DFT results

At the SCAN level, PbHg4S5 in I4/mmm shows a density of states within about 0.2 eV of the Fermi level of 0.289 states/eV per atom.
According to PBEsol+SOC, tetragonal Ni4PtPd2Mn in P4/mmm, no. 123 has a density of states within about 0.2 eV of the Fermi level of 1.441 states/eV per atom, a largest spin moment on one atom of 3.469 μB and a largest orbital moment on one atom, in size of 0.085 μB.
At the LDA level, rhombohedral ReKBr6 in R-3, no. 148 ((0001) in-plane biaxial strain of -3%) shows a density of states within about 0.2 eV of the Fermi level of 0.605 states/eV per atom, a spin polarisation near the Fermi level of 95.47 % and a largest spin moment on one atom of 1.425 μB.
According to LDA, TiW2Al5 in P4/mmm has a density of states within about 0.2 eV of the Fermi level of 0.637 states/eV per atom.
At the GFN1-xTB (tight binding) level, NbWSe4 in Pm shows a density of states within about 0.2 eV of the Fermi level of 0.664 states/eV per atom, a shear modulus (Hill average) of 29.62 GPa, a Young's modulus (Hill average) of 76.78 GPa and a Poisson's ratio (Hill average) of 0.296.
At the MS-B86bl level, Hf3IrPdIn3 in P-6 shows a density of states within about 0.2 eV of the Fermi level of 0.381 states/eV per atom.
According to BEEF-vdW, tetragonal InCd2Sc3 in P4/mmm, no. 123 ((100) in-plane biaxial strain of +1.2%) has a density of states within about 0.2 eV of the Fermi level of 1.061 states/eV per atom, an energy relative to the unstrained cell of 0.865 meV/atom and a mean in-plane stress, positive in tension of 0.559 GPa.
According to TM, cubic GaFeRuCr in F-43m, no. 216 has a density of states within about 0.2 eV of the Fermi level of 0.869 states/eV per atom, a mean Fermi velocity of 1.584 10⁵ m/s, a spin polarisation near the Fermi level of 90.08 % and a largest spin moment on one atom of 1.417 μB.
At the LDA level, tetragonal GaZn3Au4Ba2 in P-4m2, no. 115 ((001) in-plane biaxial strain of +3%) shows a density of states within about 0.2 eV of the Fermi level of 0.379 states/eV per atom.
At the r²SCAN+rVV10 level, tetragonal CoTa8 in I4/mmm, no. 139 ((001) in-plane biaxial strain of -2%) shows a density of states within about 0.2 eV of the Fermi level of 0.781 states/eV per atom, an energy relative to the unstrained cell of 13.01 meV/atom and a mean in-plane stress, positive in tension of -6.521 GPa.
At the LDA level, Ti3ZrO in Pm-3m shows a density of states within about 0.2 eV of the Fermi level of 0.836 states/eV per atom, a shear modulus (Hill average) of 68.50 GPa, a Young's modulus (Hill average) of 180.1 GPa, an elastic constant C11 of 229.6 GPa, an elastic constant C12 of 128.2 GPa and an elastic constant C44 of 83.85 GPa.
At the PBEsol level, orthorhombic Al3CoRu2 in Cmmm, no. 65 shows a density of states within about 0.2 eV of the Fermi level of 0.769 states/eV per atom.